DFT results

Compound, Space group, Method, Remark, Result
Zn3InGaO6, R3m, r2SCAN + spin-orbit coupling, -, electrical conductivity per relaxation time σ/τ of the undoped material at 900 K 0.00056 ×10¹⁸ per Ω m s
Ti2ReB2, P4/mbm, r2SCAN + spin-orbit coupling, "The undoped crystal's own electrons and holes change the coefficient by 10 μV/K or more up to 10²¹ per cm³ at 300 K, up to 10²¹ at 600 K and up to 10²¹ at 900 K, and the second set's often at heavier doping and lower temperature too. Those values hang on the overlap, and on giving electrons and holes the same relaxation time. r2SCAN can close a real gap. HSE06 gives these bands no gap", electrical conductivity per relaxation time σ/τ of the undoped material at 300 K 290 ×10¹⁸ per Ω m s; electrical conductivity per relaxation time σ/τ of the undoped material at 600 K 300 ×10¹⁸ per Ω m s; electrical conductivity per relaxation time σ/τ of the undoped material at 900 K 310 ×10¹⁸ per Ω m s
CuZn2GaTe4, I-42m, r2SCAN + spin-orbit coupling, "The undoped crystal's own electrons and holes change the coefficient by 10 μV/K or more up to 10¹⁸ per cm³ at 900 K, and the second set's often at heavier doping and lower temperature too. Those values hang on the gap, and on giving electrons and holes the same relaxation time. r2SCAN usually makes a gap too narrow. HSE06 gives these bands a gap of 1.54 eV", relaxation-time-normalized electrical conductivity of the undoped crystal parallel to the a axis at 600 K 0.00031 ×10¹⁸ per Ω m s; relaxation-time-normalized electrical conductivity of the undoped crystal parallel to the a axis at 900 K 0.015 ×10¹⁸ per Ω m s; undoped electrical conductivity over relaxation time along the c axis at 600 K 0.00027 ×10¹⁸ per Ω m s; undoped electrical conductivity over relaxation time along the c axis at 900 K 0.012 ×10¹⁸ per Ω m s
Zr2TiNi2Pd2As4, Pm, r2SCAN + spin-orbit coupling, "The undoped crystal's own electrons and holes change the coefficient by 10 μV/K or more up to 10²⁰ per cm³ at 300 K, up to 10²¹ at 600 K and up to 10²¹ at 900 K, and the second set's often at heavier doping and lower temperature too. Those values, of which some even have their sign reversed, hang on the overlap, and on giving electrons and holes the same relaxation time. r2SCAN can close a real gap. HSE06 gives these bands no gap", electrical conductivity per relaxation time σ/τ of the undoped material in its most conductive direction at 300 K 21 ×10¹⁸ per Ω m s; electrical conductivity per relaxation time σ/τ of the undoped material in its most conductive direction at 600 K 26 ×10¹⁸ per Ω m s; electrical conductivity per relaxation time σ/τ of the undoped material in its most conductive direction at 900 K 33 ×10¹⁸ per Ω m s; second-highest principal conductivity over scattering time at 300 K without doping 15 ×10¹⁸ per Ω m s; second-highest principal conductivity over scattering time at 600 K without doping 20 ×10¹⁸ per Ω m s; second-highest principal conductivity over scattering time at 900 K without doping 23 ×10¹⁸ per Ω m s